DFT results

r2SCAN + Boltzmann transport predicts that ideal flat Al-terminated RuAl(111) surface in the CsCl-type phase, free of adsorbates (minimal surface repeat unit) (remark: this method missed its lab check on pure metals) has a 1 − p, with p the Fuchs specularity parameter (0 for specular reflection) of 0.660, a dρ/d(1/t) per surface in the thick-film limit of 7.67 μΩ cm nm, a surface diffuseness 1 − p of the unrelaxed structure (0 = fully specular) of 0.637 and an excess resistivity × film thickness per surface, thick-film limit, assuming completely diffuse surface scattering of 11.62 μΩ cm nm. rev-vdW-DF2 gives SiH$_{3}$SiHSiH$_{3}$(ads) on Si-terminated TiSi$_{2}$(111), C54 phase a d$_{min}$(Si_ads-Si_surf) of 2.62 angstrom, a nearest surface Ti distance from adsorbate Si of 2.78 angstrom, a d$_{max}$(Si-H) within the adsorbate of 1.51 angstrom and a r(Si–Si) within the adsorbate of 2.37 angstrom. RPBE ΔSCF on r2SCAN+rVV10 geometries gives an O atom (in OH; bonded to H, and to Si of the surface; donating an H bond to O) of reacted EtCOOH (split into C3H5O (on Ni and Si) and OH (on Si)) on clean (010)-oriented NiSi surface (Pnma convention, b shorter than a and c) (coverage 0.89 × 10¹⁴ cm⁻²) (remark: its lab check passed, but had no case like this; the thin slab distorts; the surface is metastable, as it has a lower form; other products may be lower) an O 1s BE (vs. E$_{F}$, one-point calibration to experiment) of 531.23 eV. r2SCAN + transition-state theory with r2SCAN vibrations gives Ni2Si in Pnma (0.2 at.% excess Si) (remark: this method missed its lab check on diffusion in compounds; a lower path may exist) a local Arrhenius slope at 300 °C, as an activation energy, of the net-transport (not tracer) diffusivity of Si in the a direction of 1.11 eV, a log₁₀ of the a-axis Si diffusivity for net mass transport (not the tracer diffusivity) in cm²/s at 100 °C of -23.5, a log₁₀ of the a-axis Si diffusivity for net mass transport (not the tracer diffusivity) in cm²/s at 300 °C of -17.6, a log₁₀ of the a-axis Si diffusivity for net mass transport (not the tracer diffusivity) in cm²/s at 400 °C of -16.2, a D$_{0}$ of Si along the a axis for net transport (not tracer diffusion) of 1e-08 cm²/s and an activation volume of the non-tracer, net-transport diffusivity of Si in the [100] direction of -0.76 atomic volumes. r2SCAN+rVV10 gives a parallel bilayer of ZrSe2 on GaSe in AbbA AbC stacking (stacking written from the bottom layer up, anion sites capitalized, lattice mismatch fully accommodated by strain) (remark: not checked against measurements) a total energy with respect to AbbA BcA stacking of 75.42 meV per unit cell, a spacing of the atomic planes bounding the van der Waals gap of 3.798 angstrom and a Δφ (electrostatic potential in vacuum, above minus below) of -151.6 mV. HSE06 ΔSCF on r2SCAN+rVV10 geometries predicts that a surface Ga atom (bonded to 3 O, and to F of the adsorbate; 1.4 Å below the adsorbate-free surface's top heavy atom) beside intact adsorbed BF3 on amorphous InGaZnO4 with 6.9 OH per nm² (coverage 0.86 per nm²) (remark: its lab check passed, but had no case like this; one small patch, and a learned potential made the glass; the surface is metastable, as it has a lower form; partly dissociated, with a bond stretched by over 18%; a bond of the surface opens) has a Ga 2p3/2 binding energy shift relative to the substrate peak of 1.09 eV. r2SCAN ΔSCF on r2SCAN+rVV10 geometries predicts that a C atom (in C2H5; bonded to 3 H and C; one of 2 alike) of reacted GaEt3 (split into C2H5Ga (on Ru) and 2 × C2H5 (on Ru)) on clean (0001) surface of ruthenium (coverage 0.99 × 10¹⁴ cm⁻²) (remark: not checked against measurements; other products may be lower) has a C 1s binding energy shift relative to C bonded to 3 H and C in gas-phase triethylgallium, after adding the work function of the adsorbate-free surface of -0.61 eV, an initial-state part of the C 1s shift (relative to C bonded to 3 H and C in gaseous GaEt3, after adding the adsorbate-free surface's work function) of 1.71 eV and a final-state (screening) part of the C 1s shift (relative to C bonded to 3 H and C in gaseous GaEt3, after adding the adsorbate-free surface's work function) of -2.32 eV. HSE gives defect complex of an oxygen vacancy and an added nitrogen atom near the a-SiO$_{2}$/a-InGaZnO$_{4}$ heterointerface (model 2) (3.2 Å into the a-InGaZnO$_{4}$ from interface 1) (remark: one site in one model; a nearby site is lower; a lower state of another sort isn't counted; a lower structure may be missing; not checked against measurements) a reaction energy of passivation with N$_{2}$ as the atomic reservoir, E$_{F}$ at midgap of amorphous InGaZnO$_{4}$ (negative if exothermic) of 2.25 eV and a passivation reaction energy at the midgap Fermi level of amorphous InGaZnO$_{4}$, NH$_{3}$ consumed and 3/2 H$_{2}$ formed (negative if exothermic) of 3.37 eV. optB88-vdW//rev-vdW-DF2 gives pyrite-type NiP$_{2}$ (remark: not checked against measurements) a formation energy (from solid Ni and black phosphorus) of -0.39 eV/atom. r2SCAN+rVV10 gives the RuO$_{2}$/o-Hf$_{0.5}$Zr$_{0.5}$O$_{2}$/RuO$_{2}$ stack in short circuit ((001)-oriented Pca2_1 film, O-terminated (100) electrodes) (8 cation planes thick, ordered alloy, rutile RuO2 strained to fit the film, abrupt single-domain model, polarization counted from cubic fluorite, polarized from bottom to top, with one O moved from the film's outermost layer into the electrode at the bottom interface, one per 79 Å², neutral cell) (remark: not checked against measurements; includes a change in the film far from the defect; an unfinished lab check has two electrodes in the wrong order; the film became distorted at an interface) an energy to transfer that O atom into the electrode of 3.91 eV. r²SCAN gives Ti-doped m-ZrO$_{2}$ (P21/c), 6.25 cat% Ti (zero pressure, one Zr$_{30}$Ti$_{2}$O$_{64}$ SQS) (remark: not checked against measurements) an orientationally averaged ε$_{∞}$ of 4.96. r²SCAN predicts that a Zn atom (neighbours O at 1.89, 1.90 and 1.95 Å; nearest metal Zn at 3.11 Å; 2.48 Å from the defect) at an O vacancy (charge +2; the missing O was bonded to 1 In and 3 Zn; nearest metals In at 1.6 Å, Zn at 2.5 Å, Zn at 2.5 Å, Zn at 2.7 Å and Ga at 3.0 Å) in non-crystalline In–Ga–Zn oxide with [In]:[Ga]:[Zn] = 1:1:4 (remark: such values missed their lab check; a learned potential made the glass) has a ⁶⁷Zn quadrupole coupling constant (C_Q) of 49.9 MHz and an asymmetry η$_{Q}$ of the quadrupole coupling tensor of 0.15. HSE06-D3(BJ)//r2SCAN+rVV10 with a CCSD(T) cluster correction predicts that the etch step (*O)3Si(OH) + H2O(g) → (*O)2Si(OH)2 + *OH (H2O breaking the Si-O back bond) on amorphous SiO$_{2}$ surface with OSiMe3 and OH coverages of 2.1 and 2.1 nm⁻², respectively (initial coordination shell of the reacting Si: 4 O at 1.60, 1.61, 1.62 and 1.65 Å, scissile bond 1.65 Å, supercell area 1.45 nm²) (remark: not checked against measurements; one patch of a glass that a learned potential made; one site of one small amorphous model) has an energy of adsorption before reaction (negative = favourable) of -0.46 eV and a product energy relative to the separated reactants of 0.00 eV. PBEsol + Landauer transport predicts that the Σ37 (750)[001] symmetric tilt grain boundary in bcc Ta (remark: the same calculation in r2SCAN missed its lab check) has a specific resistance of 0.512 fΩ m², a mean electron reflectivity of 47.6 % and a G/A (Landauer) of 0.9293 ×10¹⁵ S/m². scalar-relativistic r2SCAN gives the Be + Fe system (two neutral atoms in free space) (energetically most favorable electronic state identified) an energy difference ΔE between the second-lowest and lowest electronic configurations found at a separation of 0.6 Å of 0.83 eV, an energy difference ΔE between the second-lowest and lowest electronic configurations found at a separation of 0.7 Å of 0.21 eV, an energy difference ΔE between the second-lowest and lowest electronic configurations found at a separation of 0.8 Å of 0.36 eV, an energy difference ΔE between the second-lowest and lowest electronic configurations found at a separation of 1.1 Å of 0.51 eV, an energy difference ΔE between the second-lowest and lowest electronic configurations found at a separation of 1.2 Å of 0.07 eV and an energy difference ΔE between the second-lowest and lowest electronic configurations found at a separation of 1.3 Å of 0.36 eV. r²SCAN predicts that the C-vacancy pair ($\mathrm{C_{Si}}$–$\mathrm{Va_{N}}$) in β-Si$_{3}$N$_{4}$ (charge +1, Cs symmetry, local vibrational mode: the highest of 2, mainly a stretch of N-C) has a fractional contribution of the defect's carbon atom to the kinetic energy of the mode of 0.63, a fraction of the mode's kinetic energy on one N atom 1.38 Å from the defect C atom of 0.24, a kinetic energy distribution (KED) fraction for the more strongly contributing of 2 N atoms located 1.40 Å from the defect C of 0.03, a fractional contribution to the mode's kinetic energy from the smaller contributor of 2 nitrogen atoms 1.40 Å from the defect's carbon of 0.03 and an angle between the c axis and the displacement of the defect C atom of 89 degrees.